[PBEsol] CdSr4S5 in I4/m, No. 87 (remark: doubtful): directionally averaged hole effective mass (harmonic mean) = 0.561 mₑ
[r2SCAN] ordered In0.375Ga0.5Al0.125P in Pm, No. 6, +6.75% [100]/[010] shear strain: mean nearest-neighbour distance = 2.392 Å, shortest In–neighbor distance in the first coordination shell = 2.490 Å, maximum distance from In to its first-shell neighbors = 2.560 Å
[DD-r2SCANH+SOC] C4H7I2NS2 in Cc: theoretical direct gap Eg,dir = 4.047 eV
[MS-PBEl] HfTaMo2O8 in C2/m: magnetic moment = 0.42 μB/atom